- bare (111)-oriented iridium surface, surface Ir atom (bonded to 9 Ir, and to Cl of the adsorbate; level with the adsorbate-free surface's top heavy atom; one of 6 alike) beside reacted SnCl4 (split into Cl3Sn (on Ir) and Cl (on Ir)), 0.98 nm⁻² coverage: RPBE ΔSCF on r2SCAN+rVV10 geometries (remark: its lab check passed, but had no case like this; other products may be lower) Ir 4f7/2 binding energy (referenced to the Fermi level, calibrated to one measured line) 60.48 eV, ΔBE(Ir 4f7/2) vs. the substrate peak -0.33 eV